At the rev-vdW-DF2//r2SCAN+rVV10 level, the etch step (*O)2SiF2 + Cl(g) → (*O)SiClF2 + *O• (Cl• breaking the Si-O back bond, from the Si side) on F-covered α-quartz SiO2(0001) at 9.7 F nm⁻² (1.44 nm² cell) (remark: r2SCAN+rVV10 missed its lab check on barriers; semilocal DFT tends to lower or remove radicals' barriers) shows an activation energy from the adsorbed state of 1.24 eV, an activation energy of the reverse reaction of 0.04 eV and a highest overall barrier between any state and a later state on the energy profile of 1.24 eV. At the r2SCAN+rVV10 level, the etch step (*Ge)2GeCl2 + H2O(g) → (*Ge)GeCl2(OH) + *GeH (H2O breaking the Ge-Ge back bond; once the site has reacted with 1 Cl2) on Ge(100)-(2×1), with one Cl on each dimer atom (1.28 nm² cell) (remark: this method missed its lab check on barriers; a higher saddle may lie on the way; includes the strain of a crowded layer; the saddle covers only a later part of the step) shows an activation energy from the adsorbed state of 0.59 eV, a saddle-point energy relative to the separated-reactant asymptote of 0.13 eV and an overall barrier height (largest energy of any state relative to any preceding state) of 0.59 eV.